DFT results

Task: estimate the optB88-vdW result for GaAl3SbAs3 (P3m1) (remark: doubtful: it includes the strain energy of another functional's geometry).
Answer: formation energy -0.4 eV per atom

Task: estimate the PET-OMat-S (machine-learned potential) result for Fe2Pd3Ni (C2/m) (remark: without LO-TO splitting).
Answer: highest zone-center phonon frequency 251 cm⁻¹

Q: What does PET-OMAD-S (machine-learned potential) give for Pb7ZnTe8 (Pmmm)?
A: The formation energy is -0.3 eV per atom.

Q: What does HSE06 give for Sc4InN5 (I4/m) (remark: doubtful: it includes the strain energy of another functional's geometry)?
A: The formation energy is -1.6 eV per atom.